r2SCAN meta-GGA run on Ta5MnFe4 (P4/mmm) finished: interband contribution to ε2 at 0.5 eV = 47, interband contribution to ε2 at 0.75 eV = 25, interband contribution to ε2 at 1 eV = 23, interband contribution to ε2 at 1.25 eV = 28, interband contribution to ε2 at 1.5 eV = 27, interband contribution to ε2 at 2 eV = 28
r2SCAN meta-GGA run on Lu2Na2B2TeO10 (P21/c, No. 14) finished: ΔE(VB1–VB2) = 0.00 eV
r²SCAN+rVV10 run on BiIn2La (P4/mmm, No. 123) finished: mean net atomic charge of La from Bader analysis = 1.31 e, mean net atomic charge of In from Bader analysis = -0.27 e, mean net atomic charge of Bi from Bader analysis = -0.77 e
r2SCAN meta-GGA run on Ni9CrSi2 (P4/mmm, No. 123) finished: main component Vzz of the EFG tensor at Cr = 2.08 ×10²¹ V/m², EFG asymmetry (Cr) = 0.00, absolute value of eQV_zz/h at the chromium nucleus = 7.55 MHz, highest Cr NQR frequency = 3.77 MHz, main component Vzz of the EFG tensor at Si = -0.02 ×10²¹ V/m²
r2SCAN meta-GGA run on MnLi6Se4 (P63mc, No. 186) finished: ⟨V_Bader⟩(Li) = 4.0 Å3, ⟨V_Bader⟩(Mn) = 14.0 Å3, ⟨V_Bader⟩(Se) = 43.1 Å3
r²SCAN shifted to the HSE06 gap run on TiO2 (I4/mmm, No. 139) finished: n⊥c (λ = 589 nm) = 2.37, refractive index along the c axis at 589 nm = 2.28; vs experiment: TiO2 (rutile, P42/mnm): refractive index = 2.616 (at 589.3 nm, in the basal plane, 293 K), refractive index = 2.9 (at 589 nm, along c, synthetic)
r2SCAN meta-GGA run on Hf2As (Pnma) finished: Drude plasma energy ħΩ_p = 3.19 eV, rms Fermi velocity ⟨v_F²⟩^(1/2) = 3.88 ×10⁵ m/s, bulk resistivity × electron mean free path = 19.2 ×10⁻¹⁶ Ω m², smallest intraband plasma frequency = 2.21 eV, highest plasma frequency ωp in any direction = 4.21 eV, ρ × λ (best axis) = 11.0 ×10⁻¹⁶ Ω m²
r²SCAN+U run on VOHF (P212121, No. 19) finished: density of states effective mass for electrons = 0.51 m_e, Nc at room temperature = 9.3e+18 cm^-3, energy of the next same-spin conduction band above the lowest conduction band = 1.04 eV, hole effective mass mh* = 44 m_e, hole DOS mass mdh = 39 m_e, Nv at room temperature = 6.1e+21 cm^-3
r2SCAN meta-GGA run on RhGeTe (P21) finished: effective electron mass in the c direction = 0.48 m_e, electron effective mass m* parallel to the reciprocal axis a* = 1.1 m_e, me*[010] = 3.2 m_e
r2SCAN meta-GGA run on Y3GeS2 (P-3m1, No. 164) finished: elastic modulus c11 = 148 GPa, elastic modulus c12 = 41.5 GPa, elastic modulus c13 = 53.4 GPa, elastic modulus c33 = 128 GPa, elastic modulus c44 = 66.6 GPa, elastic modulus c14 = 16.5 GPa
r2SCAN meta-GGA run on Ru2SrAsP (I4mm, No. 107) finished: unscreened Drude ħω_p = 3.58 eV, lowest unscreened intraband plasma energy over electric-field directions = 3.29 eV, lowest plasmon energy = 17.92 eV, total solar absorptance of an opaque surface = 55 %, light transmittance τv of a 10 nm layer = 32 %, spectral width of the hyperbolic regime = 0.00 eV
r2SCAN meta-GGA run on InIr2La8 (C2/m, No. 12) finished: E_form = -0.44 eV atom⁻¹
r2SCAN meta-GGA run on Ir2NiCr (Pmmm, No. 47) finished: N(EF) = 1.08 per eV per atom
r2SCAN meta-GGA run on Sc6SiAs2Te3 (C2/m, No. 12) finished: DOS at EF with SOC = 0.40 per eV per atom
r2SCAN meta-GGA run on Al4Mn3 (C2/m, No. 12) finished: mean net atomic charge of Mn from Bader analysis = -0.45 e, mean net atomic charge of Al from Bader analysis = 0.34 e
HSE06 hybrid DFT run on Ti4FeS8 (C2/m, No. 12) finished: calculated VBM–CBM gap = 0.00 eV
r²SCAN+rVV10 run on GeAsSe (C2/m, No. 12) finished: hole DOS mass mdh = 1.3 m_e, Nv at room temperature = 3.9e+19 cm^-3, ΔE(VB1–VB2) = 0.04 eV
r²SCAN+rVV10 run on C14H17ClO3S (P21, No. 4) finished: number of electrons in occupied 3p states per S atom = 4.0, occupied S 3p band centre relative to the VBM = -1.99 eV, number of electrons in occupied 3p states per Cl atom = 5.2, occupied Cl 3p band centre relative to the VBM = -2.54 eV
r²SCAN+rVV10 run on La4AsTe3 (Cmmm, No. 65) (remark: metallic, and in good metals electrons carry most of the heat) finished: B/G ratio = 1.94, compressional wave velocity = 4.03 km s⁻¹, transverse sound velocity = 2.23 km s⁻¹, average elastic wave velocity vm = 2.49 km s⁻¹, Debye temperature TD = 231 K, κph,min = 0.46 W/(m·K)
r²SCAN+U run on Pt2NiO6 (P-31m, No. 162) finished: reflectance dip wavelength = 610 nm, dip reflectivity R_dip = 18 %
r²SCAN+rVV10 run on C10H10CuN2O6P2 (P-1, No. 2) finished: number of electrons in occupied 2p states per N atom = 3.6, occupied N 2p band centre relative to the VBM = -5.14 eV, number of electrons in occupied 1s states per H atom = 0.6, occupied H 1s band centre relative to the VBM = -6.43 eV, number of electrons in occupied 3d states per Cu atom = 9.2, occupied Cu 3d band centre relative to the VBM = -1.88 eV
r2SCAN meta-GGA run on CsCl-type AuEr finished: ⟨V_Bader⟩(Er) = 15.8 Å3, ⟨V_Bader⟩(Au) = 28.4 Å3
r²SCAN+U run on Cr3P4O14 (P-1, No. 2) finished: mh* (4° from b) = 6.8 m_e
r²SCAN+U run on Cs2UI5Br (Cm) finished: U–Br nearest-neighbor distance = 2.76 Å, U–I nearest-neighbor distance = 3.01 Å, Cs–Br nearest-neighbor distance = 3.81 Å, Cs–I nearest-neighbor distance = 3.96 Å